Calculated properties

* the aqueous cleavage of the Ge-Ge bond of Ge(GeH3)2F-GeH3 (a cluster model of germanium) by HF2⁻, 3 further explicit waters, etchant at 1 mol/L, associative path: ωB97M-V/C-PCM//B3LYP-D4 (remark: this method missed its lab check; ωB97M-V's barriers for Ge and SiGe are far above those from measured etch rates) largest free energy barrier at 25 °C measured from the reactants or any preceding minimum 123.9 kJ/mol, log10 of the per-bond transition state theory rate in s⁻¹ at 25 °C in 1 M etchant -8.9
* gaseous AsCl2(NEtMe), name: dichloro(ethylmethylamino)arsine: binary-encounter-Bethe (BEB) theory on Hartree-Fock orbitals with an ωB97M-V threshold (remark: not checked against measurements) maximum total electron-impact ionization cross section 19.5 Å², electron energy at the peak of the ionisation cross section 72 eV
* surface reaction TaNF2(a) → TaNF(a) + F(a) on the N termination of ε-TaN(10-11): RPBE//rev-vdW-DF2 (remark: this method puts whole depositions too far uphill) reaction energy with each species adsorbed separately -0.29 eV
* gas-phase reaction Ru(EtCp)(dmpd) → Ru(cyclo[C(CH2)CHCHCHCH])(dmpd) + CH3, dmpd: 2,4-dimethylpentadienyl: a collision-limit estimate on ωB97M-V//PBE0-D3(BJ) with Lindemann falloff (remark: not checked against measurements) common logarithm of an upper bound to k in s⁻¹ at 300 °C, N2 bath gas at 100 Pa -11.9
* interstitial-type H defect near the boundary of non-crystalline HfO2 on non-crystalline SiO2, on the a-SiO2 side, 4.0 Å from interface 2, bonds: 1 O at charge +1, 1 Si at charge -1: HSE06 (remark: one site in one model; a metastable level; its depth differs with its charge; this method missed its lab check) trap energy ET − EV for the +1/0 transition, with respect to the a-HfO2 valence band 4.68 eV, trap depth below the conduction band of amorphous HfO2, +1/0 transition 0.87 eV, trap energy ET − EV for the +1/0 transition, with respect to the a-SiO2 valence band 5.20 eV, trap depth below the conduction band of amorphous SiO2, +1/0 transition 2.28 eV
* amorphous phase of InGaZnO4 (3 K/ps quench), Zn atom (neighbours O at 1.87, 1.87 and 2.08 Å; nearest metal Zn at 2.92 Å; 2.12 Å from the defect) at an O vacancy (charge +1; the missing O was bonded to 1 Ga and 2 Zn; nearest metals Ga at 1.8 Å, Zn at 2.1 Å, Zn at 2.1 Å, Zn at 3.2 Å and Zn at 3.5 Å): r2SCAN (remark: not checked against measurements; a learned potential made the glass; the isotropic part lacks core polarization; this form is never the stable one in HSE06) A_iso(⁶⁷Zn) -7.0 MHz, smallest-magnitude principal value of the ⁶⁷Zn hyperfine tensor -2.3 MHz, principal value of A(⁶⁷Zn) with the second-largest magnitude -5.8 MHz, ⁶⁷Zn hyperfine tensor eigenvalue of greatest magnitude -12.7 MHz
* formation of Mo((CH3)3CN)* and CH3C(CH2)(CH3)N* from the adsorbed Mo(CH3C(CH2)(CH3)N)((CH3)3CN) complex on Mo(110): RPBE//rev-vdW-DF2 (remark: this method puts whole depositions too far uphill; a ligand is bound by another atom than usual; a bond is so stretched that an adsorbate may be little more than its pieces) reaction energy with each species adsorbed separately -0.11 eV
* dissociation of RuFCl3 into RuFCl2 and Cl in the gas phase: r2SCAN-D4//ωB97X-D3(BJ) (remark: not checked against measurements; a ground state's spin is unsure) BDE(0 K) 2.46 eV